When Se substituting for P in In2PAs (Cm) (under -1.5% of biaxial strain in the (10-10) plane ({211} on the underlying cubic axes), 11.1% Se) is calculated with DFT (PBEsol), the cell length a is 7.506 Å, the lattice constant b is 4.167 Å, the c lattice constant is 7.279 Å, the average distance from the dopant site to its 4 nearest neighbors is 2.723 Å and the ΔV_atom/V_atom is 1.339 %.
Measurements on SiS2 (orthorhombic, Ibam) find a density of 2.02 g/cm³. We ran DFT (PBEsol) on cubic SiS2 (Pa-3, cubic) and found that its cell length a is 5.691 Å, its ρ is 3.322 g cm⁻³, its mean distance to the closest neighbouring atom is 2.328 Å and its separation of the closest pair of atoms is 2.328 Å.
In experiments on YTaO4 (phase not stated), the density is 7.5 g/cm³ (Nb-activated phosphor). When tetragonal YTaO4 (I-4m2, tetragonal) is calculated with DFT (PBE), the cell length a is 4.018 Å, the c lattice constant is 11.11 Å, the ρ is 6.181 g cm⁻³, the mean distance to the closest neighbouring atom is 2.028 Å and the separation of the closest pair of atoms is 1.982 Å.
We ran DFT (PBE) on monoclinic PtNi3Si4 (Pm, monoclinic) (-1.2% biaxial strain in the (010) plane, indexed on the ordered cell) and found that its cell length a is 5.225 Å, its lattice constant b is 3.474 Å and its c lattice constant is 5.696 Å.
When a (110)-oriented film of GaN (around 10 Å in thickness) is calculated with DFT (PBEsol), the cell length a is 3.181 Å, the lattice constant b is 4.498 Å, the mean distance to the closest neighbouring atom is 1.904 Å and the thickness d from the bottommost to the topmost atom is 8.017 Å.
When tetragonal TiMoAg2Al4 (P4/mmm, tetragonal) is calculated with DFT (PBEsol), the cell length a is 4.436 Å and the c lattice constant is 6.315 Å.
Experimentally, Cu2GeSe3 (Imm2) has a = 5.589, c = 5.485 Å (298 K, on the paper's own axes) and a density of 5.57 g/cm³. When orthorhombic Cu2GeSe3 is calculated with DFT (r2SCAN), the cell length a is 3.986 Å, the lattice constant b is 11.73 Å, the c lattice constant is 5.540 Å, the ρ is 5.600 g cm⁻³, the mean distance to the closest neighbouring atom is 2.386 Å and the separation of the closest pair of atoms is 2.375 Å.
Experimentally, MgO (Fm-3m) has a = 4.212 Å (periclase) and a density of 3.584 g/cm³ (X-ray diffraction). When MgO (Fm-3m) is calculated with DFT (PBEsol), the cell length a is 4.210 Å, the ρ is 3.588 g cm⁻³, the mean distance to the closest neighbouring atom is 2.105 Å and the average distance between Mg and its 6 nearest neighbours is 2.105 Å.
We ran DFT (PBEsol) on Cu at the Zn position (Cu_Zn) in rhombohedral MgZnSn2O6 (R3, rhombohedral) (1 out of 4) and found that its cell length a is 5.287 Å, its c lattice constant is 14.09 Å, its average distance from the dopant site to its 3 nearest neighbors is 2.056 Å and its ΔV_atom/V_atom is -0.147 %.
Experimentally, MgTe (P63mc) has a = 4.53, c = 7.34 Å (wurtzite). When wurtzite MgTe is calculated with DFT (PBEsol), the cell length a is 4.563 Å and the c lattice constant is 7.412 Å.
When trigonal Ga4TeSe2S (P3m1, trigonal) is calculated with PBE+D3(BJ), the cell length a is 3.819 Å and the c lattice constant is 15.86 Å.
In the lab, MnS (Fm-3m) shows a = 5.21 Å (NaCl type (B1), 299 K). When cubic MnS (Fm-3m, cubic) is calculated with DFT (PBEsol) (remark: not the ground state), the cell length a is 4.949 Å.
We ran DFT (PBE) on tetragonal Ba2TiPbO6 (P4mm, tetragonal) and found that its cell length a is 5.854 Å, its c lattice constant is 4.355 Å, its ρ is 6.962 g cm⁻³, its mean distance to the closest neighbouring atom is 2.155 Å and its average distance between Ba and its 12 nearest neighbours is 2.984 Å.
We ran DFT (PBEsol) on TiN (I4/mmm) (under -0.75% of biaxial strain in the (001) plane) and found that its cell length a is 2.951 Å and its c lattice constant is 4.220 Å.
We ran rev-vdW-DF2 on Sb at the Se position (Sb_Se) (site 2 of 3) in trigonal TaMoSe3Te (P3m1, trigonal) (x_Sb = 16.7%) and found that its cell length a is 3.383 Å, its c lattice constant is 13.72 Å, its average distance from the dopant site to its 3 nearest neighbors is 2.968 Å and its ΔV_atom/V_atom is 0.838 %.
We ran DFT (PBEsol) on CaF2 (I4/mmm) (under -2% of biaxial strain in the (001) plane) and found that its cell length a is 3.760 Å and its c lattice constant is 5.493 Å.